{"formula": "Hf3N4Zr", "sg": "Cmmm", "xc": "MACE-MPA-0 (machine-learned potential)", "remark": "without LO-TO splitting", "top zone-centre optical mode [cm-1]": 492}
{"formula": "Mn2AlB2 MAB phase", "sg": "Cmmm", "case": "+2% uniaxial strain along [100], other dimensions held", "xc": "r2SCAN meta-GGA", "total magnetic moment per atom [μB per atom]": 0.2}
{"formula": "Ta3In", "sg": "P4/mmm", "case": "+1.2% biaxial strain in the (100) plane", "xc": "rev-vdW-DF2", "wavenumber of the lowest-lying optical phonon at the Brillouin zone centre (negative if imaginary) [cm-1]": 103.1}
{"formula": "Ge2Pb5Si4Sn", "sg": "Cm", "xc": "HSE06 hybrid DFT", "electronic density of states near the Fermi level (within about 0.4 eV) [states/eV per atom]": 0.051, "ΔE_mix vs. Imm2 Sn3Si2Ge and Imm2 Pb3Si2Ge [meV per atom]": 11.51}
{"formula": "CuPPtTe2", "sg": "Cmc2_1", "xc": "DFT (PBEsol)", "electronic density of states near the Fermi level (within about 0.2 eV) [states/eV per atom]": 0.227}
{"formula": "Mn3Mo", "sg": "Immm", "case": "-2.4% biaxial strain in the (001) plane", "xc": "PBEsol+SOC", "electronic density of states near the Fermi level (within about 0.2 eV) [states/eV per atom]": 1.503, "maximum local spin moment [μ_B]": 1.433, "maximum absolute m_orb over all atomic sites [μ_B]": 0.006}
{"formula": "CuLaY2", "sg": "P4mm", "xc": "r2SCAN meta-GGA", "calculated E_gap [eV]": 0.0}
{"formula": "Al6As5P", "sg": "P-4m2", "xc": "PET-MAD-S 1.6 (machine-learned potential)", "bulk elastic modulus [GPa]": 70}
{"formula": "RbCdP", "sg": "P63/mmc", "xc": "vdW-DF", "wavenumber of the lowest-lying optical phonon at the Brillouin zone centre (negative if imaginary) [cm-1]": 48.67}
{"formula": "MgIn2SnAs4", "sg": "I-42m", "case": "+1.5% biaxial strain in the (001) plane", "xc": "DFT-LDA", "remark": "without LO-TO splitting", "top zone-centre optical mode [cm-1]": 287}
{"formula": "K3TlBr4", "sg": "Pm-3m", "xc": "DFT-LDA", "CBM effective mass [m_0]": 0.33}
{"formula": "Al3La4Ni", "sg": "Pmm2", "xc": "PET-OMat-S (machine-learned potential)", "remark": "without LO-TO splitting", "top zone-centre optical mode [cm-1]": 322}
{"formula": "Al2PbPtSr", "sg": "I4mm", "xc": "r2SCAN+SOC", "volume per atom [Å^3/atom]": 23}
{"formula": "GeSi5W3", "sg": "C2", "xc": "DFT (PBEsol)", "formation energy from the elements [eV per atom]": -0.3}
{"formula": "NiPd4", "sg": "I4/mmm", "case": "uniaxial strain ∥ [110]: -2%", "xc": "DFT (PBEsol)", "wavenumber of the lowest-lying optical phonon at the Brillouin zone centre (negative if imaginary) [cm-1]": 86.47}
{"formula": "AgCuIn4", "sg": "P4/mmm", "case": "using the AuAgIn4 cell parameters", "xc": "DFT (PBEsol)", "electronic density of states near the Fermi level (within about 0.2 eV) [states/eV per atom]": 0.382}
{"formula": "PbCd3S2Te2", "sg": "P3m1", "xc": "HSE12s", "volume per atom [Å^3/atom]": 32}
{"formula": "CaHMgSb", "sg": "P4/nmm", "case": "using the CaMgBiH cell parameters", "xc": "HSE06 hybrid DFT", "remark": "without LO-TO splitting", "top zone-centre optical mode [cm-1]": 774}
{"formula": "AlGa4N5", "sg": "I-4m2", "case": "external pressure of 2 GPa", "xc": "GFN1-xTB (tight binding)", "volume per atom [Å^3/atom]": 13}
{"formula": "NbNi2", "sg": "Immm", "case": "(001) plane strained biaxially by +2.4%", "xc": "DFT (PBEsol)", "volume per atom [Å^3/atom]": 13}
{"formula": "P2W", "sg": "C2/m", "case": "+3% (100) biaxial strain, out-of-plane dimension fixed", "xc": "DFT (PBEsol)", "electronic density of states near the Fermi level (within about 0.2 eV) [states/eV per atom]": 0.302, "ΔE vs. the undeformed cell [meV per atom]": 36.19, "average in-plane stress (tensile positive) [GPa]": 12.47}
{"formula": "Mg3O5Zn2", "sg": "C2/m", "case": "(010) plane strained biaxially by -1.5%", "xc": "MACE-MPA-0 (machine-learned potential)", "volume per atom [Å^3/atom]": 10}
{"formula": "Ba3HfO9Zr2", "sg": "P-3m1", "xc": "r2SCAN meta-GGA", "CBM effective mass [m_0]": 0.51}
{"formula": "hexagonal CW", "sg": "P-6m2", "case": "uniaxial strain ∥ [0001]: +2.4%", "xc": "DFT (PBEsol)", "remark": "without LO-TO splitting", "top zone-centre optical mode [cm-1]": 597}